DFT results

Ga1 In1 Te2 [P-6m2] by LDA (remark: doubtful: it includes the strain energy of another functional's geometry) => formation energy -0.27 eV per atom
MgZnTe2 [R3m] by PBEsol => formation energy -0.59 eV per atom